Simulation summary

RuRhCoAl3 (space group P4mm), Zn substituting for Al (next to 4 Rh and 4 Ru), 1 in 12 by r2SCAN -> ΔE_sub 1.57 eV